formula & system & method & remark & per-cell infrared absorption intensity for light polarized normal to the surface [km/mol] \\
\hline
otherwise H-covered Si(110) & band of the Si-H stretch of SiH bonded to three Si (4 modes per cell) at the reacting site after the step SiHCl3(g) → SiCl3* + H* (at two bonded surface atoms (bare Si and bare Si)), 1.3 nm² cell & r2SCAN+rVV10 & not checked against measurements; this method's intensities are noisy on Si and Ge, and weak ones by twofold or more; the product may have lower forms & 19 \\